Simulation summary

- monoclinic Al3Cu3Ir2 [C2/m]: SCAN calculated band gap 0.00 eV
- rhombohedral BiVLi2O6 [R3], on the lattice of Li2NbBiO6: HSE06 hybrid DFT calculated band gap 2.40 eV